When transfer of H from adsorbed Mo((CH3)3CN)2Cl2 to the surface, giving Mo(CH3C(CH2)(CH3)N)((CH3)3CN)Cl2* and H*, on Mo(110) carrying 11.4 O per nm² (cell cross-section 1.75 nm^2) is calculated with harmonic transition-state theory on rev-vdW-DF2 (remark: this method missed its lab check on clean surfaces' barriers; the layer has a lower arrangement that the search missed; the barrier may be too high, as the path starts above the reactants' lowest state; the layer rearranges into a higher form than its reference, and a lower one may exist; may be too fast, as any rise to the separated fragments isn't counted), the log10(sr) at 300 °C, with sr the reactive sticking coefficient without blocking by the layer is -5.3.
We ran harmonic transition-state theory on r²SCAN+rVV10//rev-vdW-DF2 on the reaction Ru(acac)3* → Ru(CH3C(O)CHC(CH2)O)(acac)2* + H* on Ru(0001) precovered with 5.7 NH per nm² (1.59 nm² cell, acac: acetylacetonate) (remark: the same calculation in rev-vdW-DF2 missed its lab check on clean surfaces' barriers; any barrier to entering the layer is left out; may be too fast, as any rise to the separated fragments isn't counted) and found that its log10(sr) at 300 °C, with sr the reactive sticking coefficient without blocking by the layer is 0.0.